First-principles data

r2SCAN+D3(BJ)-ATM predicts that the (0 1 0) surface of Sr₂InNbO₆ (space group P2₁/c, monoclinic) (5.8 Å film) (remark: doubtful: it includes the strain energy of another functional's geometry) has a surface formation energy of 1.24 J/m².